Crystal; Space group; System; Theory; Remark; ²⁹Si HFC Axx (principal value of smallest magnitude) [MHz]; Intermediate-magnitude principal value of the ²⁹Si hyperfine tensor [MHz]; Largest-magnitude principal value of the ²⁹Si hyperfine tensor [MHz]
zinc-blende SiGe; F-43m; interstitial vanadium (V, which isn't a vacancy), an ordered alloy, charge +1, spin 2, about Td symmetry, nucleus: Si with 4 Ge at 2.38 to 2.46 Å and 1 V at 2.51 Å, 2.51 Å from the atom with the most spin, mean of 4 alike; HSE06; "the ground state is unsure; a mean over unlike nuclei or directions; the isotropic part lacks core polarization"; 11.5; 11.5; 12.0
beta-trisilicon tetranitride; P6_3/m; Hf incorporated on the Si sublattice neighboring C incorporated on the Si sublattice, charge -1, spin 1/2, about Cs symmetry, nucleus: Si with 4 N at 1.69 to 1.73 Å, 2.68 Å from the atom with the most spin; HSE06; the isotropic part lacks core polarization; -89.0; -89.1; -106